Simulation summary

## clean (100) surface of silicon with p(2×2) ordering of buckled dimers, Cl atom (in Cl2Nb; bonded to Nb; one of 2 alike) of reacted NbCl5 (split into Cl2Nb (on Si) and 3 × Cl (on Si)), coverage 0.85 per nm²
PBEsol ΔSCF on r²SCAN+rVV10 geometries results
remark: its lab check passed, but had no case like this; other products may be lower; less sure, as electrons probably drifted into a level that the hole pulls down
Cl 2p3/2 XPS binding energy referred to the vacuum level of the surface before adsorption and calibrated to a single measured peak: 203.78 eV

## clean (110) surface of RuAl, Cl atom (bonded to Al and 2 Ru of the surface) of reacted SiHCl3 (split into Cl2Si (on Ru), H (on Ru) and Cl (on Al and Ru)), coverage 1.00 per nm²
RPBE ΔSCF on r²SCAN+rVV10 geometries results
remark: its lab check passed, but had no case like this; other products may be lower
EB(Cl 2p3/2) (EF = 0, calibrated to one experimental line): 198.89 eV

## bare amorphous InGaZnO4, Cl atom (bonded to Ti, and to Zn of the surface) of intact adsorbed TiCl4, coverage 0.86 per nm²
r²SCAN ΔSCF on r²SCAN+rVV10 geometries results
remark: its lab check passed, but had no case like this; one small patch, and a learned potential made the glass
Cl 2p3/2 XPS binding energy referred to the vacuum level of the surface before adsorption and calibrated to a single measured peak: 204.71 eV

## ZrO₂(1̄11) (monoclinic, clean surface), Cl atom (in Cl2Hf; bonded to Hf) of the adsorbed product of the step HfCl3* → HfCl2* + Cl* (earlier: HfCl4 dissociates at its bond to Cl), coverage 0.75 per nm²
r²SCAN ΔSCF on r²SCAN+rVV10 geometries results
remark: its lab check passed, but had no case like this; the product may have lower forms
Cl 2p3/2 XPS binding energy referred to the vacuum level of the surface before adsorption and calibrated to a single measured peak: 204.00 eV

## pristine Ta(110), Cl atom (bonded to 3 Ta of the surface; Cl-surface Ta 2.52 to 2.63 Å; one of 2 alike) of reacted AlCl3 (split into Al (on Ta) and 3 × Cl (on Ta)), coverage 0.81 per nm²
RPBE ΔSCF on r²SCAN+rVV10 geometries results
remark: its lab check passed, but had no case like this; other products may be lower
EB(Cl 2p3/2) (EF = 0, calibrated to one experimental line): 199.55 eV

## bare NiSi(010), in the setting Pnma, whose b is the shortest axis, Cl atom (in Cl3OW; bonded to W, and to Ni of the surface; one of 2 alike) of reacted WOCl4 (split into Cl3OW (on Ni and Si) and Cl (on Si)), coverage 0.89 per nm²
RPBE ΔSCF on r²SCAN+rVV10 geometries results
remark: its lab check passed, but had no case like this; the thin slab distorts; the surface is metastable, as it has a lower form; other products may be lower
EB(Cl 2p3/2) (EF = 0, calibrated to one experimental line): 198.46 eV

## (2×2)-O_hcp/Ru(0001) at θ_O = 0.25, Cl atom (bonded to Al, and to Ru of the surface) of intact adsorbed AlMe2Cl, coverage 0.99 per nm²
RPBE ΔSCF on r²SCAN+rVV10 geometries results
remark: its lab check passed, but had no case like this
EB(Cl 2p3/2) (EF = 0, calibrated to one experimental line): 198.47 eV

## bare TiN(100), Cl atom (bonded to Hf, and to Ti of the surface; one of 4 alike) of intact adsorbed HfCl4, coverage 0.86 per nm²
RPBE ΔSCF on r²SCAN+rVV10 geometries results
remark: its lab check passed, but had no case like this
EB(Cl 2p3/2) (EF = 0, calibrated to one experimental line): 199.61 eV

## hydroxylated (1̄11) surface of monoclinic HfO₂ with 2.3 terminal and 2.3 bridging OH groups per nm², Cl atom (bonded to Mo; one of 2 alike) of intact adsorbed MoOCl4, coverage 0.76 per nm²
r²SCAN ΔSCF on r²SCAN+rVV10 geometries results
remark: its lab check passed, but had no case like this; partly dissociated, with a bond stretched by over 18%; a bond of the surface opens; less sure, as electrons probably drifted into a level that the hole pulls down
Cl 2p3/2 XPS binding energy referred to the vacuum level of the surface before adsorption and calibrated to a single measured peak: 203.59 eV

## pristine Mo(110), Cl atom (in Cl3W; bonded to W, and to 3 Mo of the surface) of the adsorbed product of the step WCl4* → WCl3* + Cl* (earlier: WCl5 dissociates at its bond to Cl), coverage 0.89 per nm²
RPBE ΔSCF on r²SCAN+rVV10 geometries results
remark: its lab check passed, but had no case like this; the product may have lower forms
EB(Cl 2p3/2) (EF = 0, calibrated to one experimental line): 199.73 eV

## OH-terminated α-cristobalite SiO₂(101) bearing 4.9 single Si–OH groups per square nanometer, Cl atom (in AlCl3HHfO2; bonded to Hf; one of 2 alike) of the adsorbed product of the step Al-O-H* + HfCl4 → Al-O-HfCl3* + HCl (earlier: AlMe3 monomer binds at O-H and loses Me as CH4, then H2O replaces the grafted group's Me with OH, releasing CH4 (twice)), coverage 0.61 per nm²
HSE06 ΔSCF on r²SCAN+rVV10 geometries results
remark: its lab check passed, but had no case like this; the product may have lower forms
Cl 2p3/2 XPS binding energy referred to the vacuum level of the surface before adsorption and calibrated to a single measured peak: 204.34 eV

## amorphous Al2O3 with 7.2 OH per nm², Cl atom (bonded to Ge; Cl-Ge 2.23 Å) of intact adsorbed GeCl4, coverage 0.90 per nm²
HSE06 ΔSCF on r²SCAN+rVV10 geometries results
remark: its lab check passed, but had no case like this; one small patch, and a learned potential made the glass; the surface is metastable, as it has a lower form; a bond of the surface opens
Cl 2p3/2 XPS binding energy referred to the vacuum level of the surface before adsorption and calibrated to a single measured peak: 203.77 eV